compound  space group  functional  min. Sn–1NN distance [Å]  distance from tin to the furthest atom in its first coordination sphere [Å]
monoclinic intermetallic Au₃Ag₃Sn₂  Pm  GGA-PBEsol  2.960  3.066
monoclinic La₂MnSnO₆ (lanthanum manganese tin oxide)  C2/m  GGA-PBEsol  2.065  2.084
monoclinic Sn₅O₆ (tin oxide)  P2₁/c  PBE+D3(BJ)  2.088  2.156
monoclinic SnSi₇ (tin silicide)  Cm  r²SCAN  2.511  2.552
monoclinic SnGe₂STe₂  Cm  GGA-PBE  2.755  3.369
monoclinic Sn₃GeSi₂N₈  Pm  GGA-PBE  1.997  2.094
Zr2SnPtS8  C2/m  GGA-PBE  2.565  2.691
monoclinic SnSiO₄  Pc  GGA-PBEsol  1.939  1.946
SnPbSSe  Pm  rev-vdW-DF2  2.588  2.815
monoclinic Pb₃Sn₃S₅Se  Cm  GGA-PBEsol  2.726  3.169
monoclinic SnPtS₄ (tin platinum sulfide)  P2/m  PBE+D3(BJ)  2.551  2.579
Cu2Ni3Sn2  Cm  GGA-PBE  2.533  3.134